According to rigid-ion Morse (force field), Sr6TiO8 (Fm-3m) has a longitudinal speed of sound in a polycrystal of 5.429 km/s, a transverse speed of sound in a polycrystal of 3.117 km/s and an elastic Debye temperature of 399.1 K.

According to GGA-PBEsol, orthorhombic Mn2Fe2Co (Fmmm, orthorhombic) has a bulk modulus of 232 GPa.